Ce3Tb5N8 [R-3m] was studied in DFT (r2SCAN), where its first-neighbor distance r(Tb–N) equals 2.48 Å and its first-neighbor distance r(Ce–N) equals 2.49 Å.
Within DFT (r2SCAN), Hf3Au2In3 [No. 189] is found to have a first-neighbor distance r(Hf–Au) of 2.86 Å and a first-neighbor distance r(Au–In) of 3.04 Å.
Within DFT (r2SCAN), Ti4SiC2As [No. 187] is found to have a first-neighbor distance r(Ti–C) of 2.14 Å, a first-neighbor distance r(Ti–As) of 2.60 Å and a first-neighbor distance r(Ti–Si) of 2.69 Å.
CuScSnTe2Se [No. 63] was studied in DFT (r2SCAN), where its first-neighbor distance r(Cu–Se) equals 2.46 Å, its first-neighbor distance r(Cu–Te) equals 2.59 Å, its first-neighbor distance r(Sc–Se) equals 2.75 Å and its first-neighbor distance r(Sn–Se) equals 3.09 Å.
K3La3PtO8 [No. 166] was studied in DFT (r2SCAN), where its first-neighbor distance r(Pt–O) equals 2.11 Å, its first-neighbor distance r(La–O) equals 2.38 Å and its first-neighbor distance r(K–O) equals 2.79 Å.
C24H28LiN8S4Sm [I-4] was studied in r2SCAN+rVV10, where its first-neighbor distance r(C–H) equals 1.08 Å, its first-neighbor distance r(C–N) equals 1.34 Å, its first-neighbor distance r(C–S) equals 1.72 Å, its first-neighbor distance r(Li–N) equals 2.29 Å and its first-neighbor distance r(Sm–N) equals 2.62 Å.
Ag3F [P21/m] was studied in DFT (r2SCAN), where its first-neighbor distance r(Ag–F) equals 2.42 Å.
CsCdAsSe3 [No. 14] was studied in r2SCAN+rVV10, where its first-neighbor distance r(As–Se) equals 2.37 Å, its first-neighbor distance r(Cd–Se) equals 2.63 Å and its first-neighbor distance r(Cs–Se) equals 3.60 Å.